Computed values

reaction Ir(EtCp)* → Ir* + (EtCp)* on Si-terminated IrSi(011) (axes b < a < c) by harmonic transition-state theory on RPBE//rev-vdW-DF2 (remark: DFT didn't follow the whole path) → 200 °C forward rate constant, log10(k/s⁻¹) -17.8, 300 °C forward rate constant, log10(k/s⁻¹) -12.5, 400 °C forward rate constant, log10(k/s⁻¹) -8.8, log10 of the reverse rate coefficient in s⁻¹ per surface site at 300 °C, for unit coverages of the reacting species 3.1
YNiB4 (I4/mmm, #139), relaxed using the r2SCAN functional by hybrid DFT (HSE06) → average Fermi velocity 4.38 ×10⁵ m/s
IrAl (Pm-3m, #221), Al_Ir center by PBEsol + dilute-defect thermodynamics with r2SCAN vibrations (remark: not checked against measurements; pairs of vacancies form at almost no cost in this crystal) → base-10 logarithm of the equilibrium number of defects per lattice site at 400 °C in the stoichiometric compound -22.9, base-10 logarithm of the equilibrium number of defects per lattice site at 400 °C in off-stoichiometric material with 0.2 at.% excess aluminum -21.5, base-10 logarithm of the equilibrium number of defects per lattice site at 400 °C in off-stoichiometric material with 0.2 at.% excess iridium -24.2
gas-phase dissociation HfBr(NMe2)⁻ → HfBr⁻ + NMe2 by ωB97M-V//ωB97X-D3(BJ) (remark: not checked against measurements) → D(0 K) 4.16 eV